First-principles data

Compound, Symmetry, System, Functional, Remark, Mean electron mass [electron masses]
SnHf2S3Se3, -, "two-dimensional (2D) nanosheet, -1.5% biaxial strain in its plane", DFT-PBE, -, 0.36
ZrWO5, I4mm, -, LDA+U, -, 0.42
ZrPCl, P-4m2, at 2 GPa, DFT-PBEsol, -, 0.19
ordered PbZr0.5Ti0.5O3, Amm2, -, PBE+U, doubtful, 0.36